4H-silicon carbide, Mg_Si-C_Si associate, 4H polytype, charge -1, spin 1/2, on the quasi-cubic site of Si and the quasi-cubic site of Si, about C1 symmetry, nucleus: C with 1 C at 1.57 Å, 2 Si at 1.92 to 1.93 Å and 1 Mg at 2.26 Å, with the most spin / PBEsol on HSE06 geometries / isotropic ¹³C hyperfine coupling a: 45.9 MHz / axial ¹³C hyperfine coupling b (A∥ = a + 2b): 46.0 MHz / net spin on the atom (in its Voronoi cell): 0.485 electrons
diamond (carbon), Zn_C, charge 0, spin 1, about C2v symmetry, nucleus: C with 4 C at 1.50 to 1.56 Å, 1.5 Å from the atom with the most spin, mean of 2 alike / PBEsol on HSE06 geometries / isotropic ¹³C hyperfine coupling a: -3.83 MHz / axial ¹³C hyperfine coupling b (A∥ = a + 2b): 1.36 MHz / net spin on the atom (in its Voronoi cell): 0.019 electrons